DFT results

Within PBE0-D3(BJ), the gas-phase reaction Hf(MeCp)(NMe2)3 → Hf(MeCp)H(NMe2)2 + MeN=CH2 is found to have an imaginary frequency of the transition state (absolute value) of 160 cm^-1, a d(C-H) of the breaking bond in the transition state of 2.215 Å, a d(Hf-N) of the breaking bond in the transition state of 2.610 Å and a forming Hf-H bond length in the transition state of 1.919 Å.
Within PBE0-D3(BJ), the gas-phase reaction Ti(N(CH3)2)4 → Ti(CH3NCH2)(N(CH3)2)2 + HN(CH3)2 is found to have an imaginary frequency of the transition state (magnitude) of 1416 cm^-1, a C–H distance in the transition state, breaking bond of 1.447 Å, a Ti–N distance in the transition state, breaking bond of 2.117 Å and a N-H bond length in the transition state (forming bond) of 1.327 Å.
Within PBE0-D3(BJ), the gas-phase reaction Be(OEt)2 → Be(OH)(OEt) + C2H4 is found to have an imaginary frequency of the transition state (absolute value) of 1972 cm^-1, a d(C-H) of the breaking bond in the transition state of 1.404 Å, a d(O-C) of the breaking bond in the transition state of 1.858 Å and a forming O-H bond length in the transition state of 1.251 Å.
the gas-phase reaction Al(CH3CH(CH2)CH3)2Br → AlH(CH3CH(CH2)CH3)Br + CH3C(CH2)CH3 was studied in PBE0-D3(BJ), where its imaginary frequency of the transition state (magnitude) equals 629 cm^-1, its C–H distance in the transition state, breaking bond equals 1.734 Å, its Al–C distance in the transition state, breaking bond equals 2.078 Å and its Al-H bond length in the transition state (forming bond) equals 1.66 Å.
the gas-phase reaction CH3CH2CH2N(CH3)CH3 → HN(CH3)2 + CH3CHCH2 was studied in PBE0-D3(BJ), where its imaginary frequency of the transition state (magnitude) equals 879 cm^-1, its C–H distance in the transition state, breaking bond equals 1.768 Å, its C–N distance in the transition state, breaking bond equals 1.568 Å and its N-H bond length in the transition state (forming bond) equals 1.13 Å.
Within ωB97M-V, the gas-phase reaction La(NEtMe)3 + H2O → La(NEtMe)2(OH) + HNEtMe is found to have an imaginary frequency of the transition state (absolute value) of 245 cm^-1, a d(O-H) of the breaking bond in the transition state of 1.075 Å, a d(La-N) of the breaking bond in the transition state of 2.450 Å, a forming N-H bond length in the transition state of 1.549 Å and a forming La-O bond length in the transition state of 2.561 Å.
the gas-phase reaction Rh(Me-amd)(C2H4)2 + NH3 → Rh(NH2)(C2H4)2 + HMe-amd (Me-amd: N,N'-dimethylacetamidinato) was studied in PBE0-D3(BJ), where its imaginary frequency of the transition state (absolute value) equals 1056 cm^-1, its d(N-H) of the breaking bond in the transition state equals 1.289 Å, its d(Rh-N) of the breaking bond in the transition state equals 3.199 Å, its forming N-H bond length in the transition state equals 1.266 Å and its forming Rh-N bond length in the transition state equals 2.068 Å.
Within PBE0-D3(BJ), the gas-phase reaction WO(OiPr)4 → WO(OH)(OiPr)3 + propene is found to have an imaginary frequency of the transition state (absolute value) of 960 cm^-1, a d(C-H) of the breaking bond in the transition state of 1.209 Å, a d(O-C) of the breaking bond in the transition state of 2.334 Å and a forming O-H bond length in the transition state of 1.565 Å.
the gas-phase reaction Nb(NtBu)(OtBu)3 → Nb(NtBu)(OH)(OtBu)2 + Me2C=CH2 was studied in PBE0-D3(BJ), where its imaginary frequency of the transition state (absolute value) equals 1110 cm^-1, its d(C-H) of the breaking bond in the transition state equals 1.206 Å, its d(O-C) of the breaking bond in the transition state equals 2.303 Å and its forming O-H bond length in the transition state equals 1.522 Å.
the gas-phase reaction AsH2(NiPr2) → AsH3 + iPrN=CMe2 was studied in PBE0-D3(BJ), where its imaginary frequency of the transition state (absolute value) equals 854 cm^-1, its d(C-H) of the breaking bond in the transition state equals 1.281 Å, its d(As-N) of the breaking bond in the transition state equals 2.512 Å and its forming As-H bond length in the transition state equals 1.845 Å.
the gas-phase reaction MoO2(Me-amd)2 + NH3 → MoO2(NH2)(Me-amd) + HMe-amd (Me-amd: N,N'-dimethylacetamidinato) was studied in PBE0-D3(BJ), where its imaginary frequency of the transition state (absolute value) equals 1030 cm^-1, its d(N-H) of the breaking bond in the transition state equals 1.240 Å, its d(Mo-N) of the breaking bond in the transition state equals 3.405 Å, its forming N-H bond length in the transition state equals 1.318 Å and its forming Mo-N bond length in the transition state equals 2.155 Å.
the gas-phase reaction MoOCl4 + NH3 → MoOCl3(NH2) + HCl was studied in ωB97M-V, where its imaginary frequency of the transition state (absolute value) equals 276 cm^-1, its d(N-H) of the breaking bond in the transition state equals 1.180 Å, its d(Mo-Cl) of the breaking bond in the transition state equals 3.512 Å, its forming Cl-H bond length in the transition state equals 1.659 Å and its forming Mo-N bond length in the transition state equals 2.138 Å.
the gas-phase reaction SnMe(NMe2)3 + H2O → SnMe(NMe2)2(OH) + HNMe2 was studied in PBE0-D3(BJ), where its imaginary frequency of the transition state (absolute value) equals 968 cm^-1, its d(O-H) of the breaking bond in the transition state equals 1.222 Å, its d(Sn-N) of the breaking bond in the transition state equals 2.169 Å, its forming N-H bond length in the transition state equals 1.264 Å and its forming Sn-O bond length in the transition state equals 2.395 Å.
Within PBE0-D3(BJ), the gas-phase reaction WHF4 → WF3 + HF is found to have an imaginary frequency of the transition state (absolute value) of 905 cm^-1, a d(W-H) of the breaking bond in the transition state of 1.879 Å, a d(W-F) of the breaking bond in the transition state of 2.131 Å and a forming F-H bond length in the transition state of 1.113 Å.
the gas-phase reaction SiF2(CH3)2 → SiF(CH2)(CH3) + HF was studied in PBE0-D3(BJ), where its imaginary frequency of the transition state (magnitude) equals 236 cm^-1, its C–H distance in the transition state, breaking bond equals 1.799 Å, its Si–F distance in the transition state, breaking bond equals 2.314 Å and its F-H bond length in the transition state (forming bond) equals 1.004 Å.
the gas-phase reaction AlH(CH3)F → Al(CH2)F + H2 was studied in PBE0-D3(BJ), where its imaginary frequency of the transition state (magnitude) equals 576 cm^-1, its C–H distance in the transition state, breaking bond equals 1.854 Å, its Al–H distance in the transition state, breaking bond equals 1.822 Å and its r‡(H–H), forming bond equals 0.886 Å.
Within PBE0-D3(BJ), the gas-phase reaction Zr(NHEt)(NMe2)3 → ZrH(NMe2)3 + HN=CHMe is found to have an imaginary frequency of the transition state (absolute value) of 127 cm^-1, a d(C-H) of the breaking bond in the transition state of 2.088 Å, a d(Zr-N) of the breaking bond in the transition state of 2.413 Å and a forming Zr-H bond length in the transition state of 1.956 Å.
Within PBE0-D3(BJ), the gas-phase reaction GeMe3(NMe2) → GeHMe3 + MeN=CH2 is found to have an imaginary frequency of the transition state (absolute value) of 774 cm^-1, a d(C-H) of the breaking bond in the transition state of 2.070 Å, a d(Ge-N) of the breaking bond in the transition state of 1.997 Å and a forming Ge-H bond length in the transition state of 2.006 Å.
Within PBE0-D3(BJ), the gas-phase reaction GaH2(NCO) → GaH + HNCO is found to have an imaginary frequency of the transition state (absolute value) of 1296 cm^-1, a d(Ga-H) of the breaking bond in the transition state of 1.627 Å, a d(Ga-N) of the breaking bond in the transition state of 2.166 Å and a forming N-H bond length in the transition state of 1.429 Å.
Within PBE0-D3(BJ), the gas-phase reaction Hf(OiPr)4 → Hf(OH)(OiPr)3 + propene is found to have an imaginary frequency of the transition state (absolute value) of 1827 cm^-1, a d(C-H) of the breaking bond in the transition state of 1.315 Å, a d(O-C) of the breaking bond in the transition state of 2.010 Å and a forming O-H bond length in the transition state of 1.339 Å.
Within PBE0-D3(BJ), the gas-phase reaction Mo(MeCp)(CO)2(NO) + H2 → MoH(CO)2(NO) + MeCpH is found to have an imaginary frequency of the transition state (absolute value) of 1334 cm^-1, a H-H distance of the breaking bond at the TS of 1.175 Å, a d(Mo-C) of the breaking bond in the transition state of 3.005 Å, a forming C-H bond length in the transition state of 1.308 Å and a forming Mo-H bond length in the transition state of 1.872 Å.
Within PBE0-D3(BJ), the gas-phase reaction Al(dmap)Cl2 → Al(CH3)Cl2 + CH3N(CH3)CH2CHO (dmap: 1-dimethylamino-2-propoxide) is found to have an imaginary frequency of the transition state (magnitude) of 318 cm^-1, a C–C distance at the transition state (breaking bond) of 2.292 Å, an Al–O distance in the transition state, breaking bond of 1.921 Å and an Al-C bond length in the transition state (forming bond) of 2.078 Å.
the gas-phase reaction As(NEt2)3 + H2O → As(NEt2)2(OH) + HNEt2 was studied in PBE0-D3(BJ), where its imaginary frequency of the transition state (absolute value) equals 159 cm^-1, its d(O-H) of the breaking bond in the transition state equals 1.497 Å, its d(As-N) of the breaking bond in the transition state equals 2.081 Å, its forming N-H bond length in the transition state equals 1.086 Å and its forming As-O bond length in the transition state equals 2.349 Å.
Within PBE0-D3(BJ), the gas-phase reaction Sn(nPr)4 → SnH(nPr)3 + propene is found to have an imaginary frequency of the transition state (absolute value) of 990 cm^-1, a d(C-H) of the breaking bond in the transition state of 1.449 Å, a d(Sn-C) of the breaking bond in the transition state of 2.552 Å and a forming Sn-H bond length in the transition state of 1.904 Å.
Within PBE0-D3(BJ), the gas-phase reaction GaMe2(NMe2) → GaHMe2 + MeN=CH2 is found to have an imaginary frequency of the transition state (absolute value) of 590 cm^-1, a d(C-H) of the breaking bond in the transition state of 1.719 Å, a d(Ga-N) of the breaking bond in the transition state of 2.101 Å and a forming Ga-H bond length in the transition state of 1.707 Å.
the gas-phase reaction Al(C2H5)2(MeCp) → AlH(C2H5)(MeCp) + C2H4 was studied in PBE0-D3(BJ), where its imaginary frequency of the transition state (magnitude) equals 597 cm^-1, its C–H distance in the transition state, breaking bond equals 1.755 Å, its Al–C distance in the transition state, breaking bond equals 2.181 Å and its Al-H bond length in the transition state (forming bond) equals 1.675 Å.
the gas-phase reaction InH2(OMe) → InH3 + HCHO was studied in PBE0-D3(BJ), where its imaginary frequency of the transition state (absolute value) equals 418 cm^-1, its d(C-H) of the breaking bond in the transition state equals 1.870 Å, its d(In-O) of the breaking bond in the transition state equals 2.340 Å and its forming In-H bond length in the transition state equals 1.829 Å.
the gas-phase reaction Ta(OEt)5 + NH3 → Ta(NH2)(OEt)4 + EtOH was studied in PBE0-D3(BJ), where its imaginary frequency of the transition state (absolute value) equals 832 cm^-1, its d(N-H) of the breaking bond in the transition state equals 1.375 Å, its d(Ta-O) of the breaking bond in the transition state equals 2.248 Å, its forming O-H bond length in the transition state equals 1.138 Å and its forming Ta-N bond length in the transition state equals 2.194 Å.
Within PBE0-D3(BJ), the gas-phase reaction SnMe(NMe2)3 → SnHMe(NMe2)2 + MeN=CH2 is found to have an imaginary frequency of the transition state (absolute value) of 826 cm^-1, a d(C-H) of the breaking bond in the transition state of 1.584 Å, a d(Sn-N) of the breaking bond in the transition state of 2.444 Å and a forming Sn-H bond length in the transition state of 1.961 Å.
the gas-phase reaction Si2H6 + NH3 → SiH3(NH2) + SiH4 was studied in PBE0-D3(BJ), where its imaginary frequency of the transition state (absolute value) equals 311 cm^-1, its d(N-H) of the breaking bond in the transition state equals 1.096 Å, its Si-Si distance of the breaking bond at the TS equals 3.046 Å, its forming Si-H bond length in the transition state equals 2.211 Å and its forming Si-N bond length in the transition state equals 1.869 Å.
the gas-phase reaction Se(NEt2)2 + NH3 → Se(NH2)(NEt2) + HNEt2 was studied in ωB97M-V, where its imaginary frequency of the transition state (absolute value) equals 101 cm^-1, its d(N-H) of the breaking bond in the transition state equals 1.650 Å, its d(Se-N) of the breaking bond in the transition state equals 1.977 Å, its forming N-H bond length in the transition state equals 1.071 Å and its forming Se-N bond length in the transition state equals 2.258 Å.
Within PBE0-D3(BJ), the gas-phase reaction B(OtBu)3 + H2S → B(OtBu)2(SH) + tBuOH is found to have an imaginary frequency of the transition state (absolute value) of 566 cm^-1, a d(S-H) of the breaking bond in the transition state of 1.771 Å, a d(B-O) of the breaking bond in the transition state of 1.524 Å, a forming O-H bond length in the transition state of 1.100 Å and a forming B-S bond length in the transition state of 2.427 Å.